DFT results

At the r²SCAN level, tetragonal HfO$_2$ (remark: doubtful: it includes the strain energy of another functional's geometry) shows a ΔE relative to Pbca of 41.23 meV atom⁻¹. At the PET-OMAD-S (machine-learned potential) level, CdAs (Fm$\bar{3}$m) shows a ΔE relative to Pbca of 184.5 meV atom⁻¹. According to PET-OMat-S (machine-learned potential), cubic PdSe$_2$ (pyrite-type starting structure) (remark: doubtful: it includes the strain energy of another functional's geometry) has a ΔE relative to Pbca of 0.020 meV atom⁻¹.